Calculated properties

| Compound | Space group | System | Theory | Remark | Result |
|---|---|---|---|---|---|
| Co3Ge2S2 | R-3m, No. 166 | uniaxial [0001] strain of -1.2% | PBEsol | - | N(E) within ~0.2 eV of EF 0.602 states/eV per atom; spin polarisation in the vicinity of the Fermi level 16.61 %; highest spin moment of any atom 0.182 μB; strain energy per atom 1.208 meV atom⁻¹; uniaxial tensile stress (negative in compression) -2.714 GPa |
| Ag2Nb2O3Se3 | R3 | on the lattice of Na2Nb2O3Se3 | WC | - | N(E) within ~0.2 eV of EF 0.585 states/eV per atom |
| AgRu3Si2 | P6/mmm, No. 191 | - | PBEsol | doubtful | N(E) within ~0.2 eV of EF 1.090 states/eV per atom |
| rock-salt LaO | Fm-3m | - | PBEsol | - | N(E) within ~0.2 eV of EF 0.487 states/eV per atom; average Fermi velocity 7.209 10⁵ m/s |
| AuPbO2 | P63/mmc, No. 194 | - | PBE | - | N(E) within ~0.2 eV of EF 0.369 states/eV per atom |
| Ta2NbCN2 | P-6m2, No. 187 | - | PBEsol | - | N(E) within ~0.2 eV of EF 0.398 states/eV per atom; isotropically averaged Drude plasma energy 3.964 eV; ħω_p,ab 4.614 eV; direction-averaged resistivity scaling figure of merit (ρ0λ) 13.81 10⁻¹⁶ Ω m²; in-plane ρ0 × λ (⊥ c) 10.54 10⁻¹⁶ Ω m² |
| TaVS2Se2 | - | ultrathin sheet | PBE | doubtful | N(E) within ~0.2 eV of EF 0.468 states/eV per atom |
| VPtTe4 | P2/m, No. 10 | +2.4% (001) biaxial strain, out-of-plane dimension fixed | PBEsol | - | N(E) within ~0.2 eV of EF 0.663 states/eV per atom; spin polarisation in the vicinity of the Fermi level 52.41 %; highest spin moment of any atom 1.614 μB; strain energy per atom 8.354 meV atom⁻¹; average in-plane stress (σxx + σyy)/2 (tensile > 0) 2.005 GPa |